DFT results

r²SCAN run on BaSrSeTe (R3m), (11-20) surface, 9.3 Å film finished: electron affinity χ = 2.08 eV
HSE run on Ho₂Fe₆BC₃ (P6̄m2) finished: theoretical Eg = 0.00 eV
MACE-MPA-0 (machine-learned potential) run on MnNi₂ (I4₁/amd), (001)-oriented surface, d_slab = 10.8 Å finished: surface formation energy = 2.01 J/m²
HSE06+D3(BJ) run on Te₂AsPS (C2/m) finished: formation energy per atom = 0.02 eV/atom
TPSS run on Na2WO4 (Fd-3m) finished: theoretical largest eigenvalue gap in the neighborhood of the Fermi level = 5.250 eV, theoretical HOMO-LUMO energy gap ΔEHL = 5.250 eV
LDA run on ordered MgBr₀.₅I₁.₅ (Pm), neutral vacant I site (site 1 of 3), 24-atom supercell, referenced to the pure elements (remark: doubtful: it includes the strain energy of another functional's geometry) finished: energy of formation = 3.89 eV
r²SCAN run on L10 AuCu (P4/mmm) finished: electronic DOS in a window of about ±0.4 eV centered on the Fermi energy = 0.259 states/eV per atom
r²SCAN run on KGeCl₃ (P2₁/m), In-for-Ge substitution, 1 of 6 replaced finished: substitution energy = -0.05 eV
GGA-PBEsol run on Ga2AlSb3 (P31m), Te substituting for Sb (next to 4 Ga), 1 in 18 finished: theoretical HOMO-LUMO energy gap ΔEHL = 0.000 eV
GGA-PBEsol run on ordered Si₀.₅Ge₀.₃₇₅Sn₀.₁₂₅ (Amm2), neutral vacant Si site (next to 4 Si), supercell of 32 atoms finished: theoretical HOMO-LUMO energy gap ΔEHL = 0.000 eV
HISS run on YWO₄ (C2/c), (010)-oriented surface, d_slab = 5.5 Å (remark: doubtful: it includes the strain energy of another functional's geometry) finished: surface formation energy = 0.85 J/m²
r²SCAN run on ordered In₀.₃₇₅Ga₀.₃₇₅Al₀.₂₅P (Pm), Si-for-Ga substitution (site 1 of 3), 1 of 6 replaced finished: lattice parameter a = 6.955 Å, lattice constant b = 3.966 Å, cell parameter along the c axis = 13.09 Å, average bond length at the dopant site (4 nearest neighbors) = 2.304 Å, relative change in volume per atom = -0.429 %
r²SCAN run on Ni (R3̄m), neutral Ni vacancy (site 1 of 2), 27-atom supercell, referenced to the pure elements finished: energy of formation = 1.40 eV
rMS-RPBEl run on BaRhIn2 (Cmcm), (001) surface, 16.0 Å film (remark: doubtful: it includes the strain energy of another functional's geometry) finished: surface formation energy = 0.75 J/m²
HSE run on majindeite (Mg₂Mo₃O₈), In-for-Mg substitution (6-fold site), 1 of 4 replaced (remark: doubtful: it includes the strain energy of another functional's geometry) finished: substitution energy = 3.40 eV
GGA-PBEsol run on Hf2Ir (I4/mmm), (100) surface, 8.1 Å film finished: electronic DOS in a window of about ±0.2 eV centered on the Fermi energy = 1.065 states/eV per atom
LDA run on Sc5SbTe5 (P-1) finished: electronic DOS in a window of about ±0.4 eV centered on the Fermi energy = 0.443 states/eV per atom
LDA run on In5N2As2Sb (Cm), neutral In vacancy (site 1 of 5), 30-atom cell, from the pure elements (remark: doubtful: it includes the strain energy of another functional's geometry) finished: energy of formation = 2.79 eV
HSE run on TiPd₅Si (P4/mmm), neutral vacant Pd site (11-fold site), 28-atom supercell, referenced to the pure elements (remark: doubtful: it includes the strain energy of another functional's geometry) finished: energy of formation = 2.46 eV
GGA-PBEsol run on Zr3NbBi, (001) film, about 11 Å thick (on the ordered crystal's own axes), with Sn for the outermost Bi finished: electronic DOS in a window of about ±0.2 eV centered on the Fermi energy = 1.479 states/eV per atom
LDA run on Ta3V3Si2 (R32) finished: formation energy per atom = -0.37 eV/atom
r²SCAN run on Co₄Pt₃Ni (Immm) finished: atomic volume = 12.7 Å³ per atom
r²SCAN run on Nb₂W₂Mo₃ (C2/m) finished: atomic volume = 16.3 Å³ per atom
r²SCAN run on TiPdSi (P6̄2m), Mn-for-Ti substitution, 1 of 9 replaced finished: electronic DOS in a window of about ±0.4 eV centered on the Fermi energy = 0.579 states/eV per atom, spin polarization ratio near the Fermi energy = 2.57 %, total spin moment per cell = 2.734 Bohr magnetons, maximum site-projected spin moment = 3.963 Bohr magnetons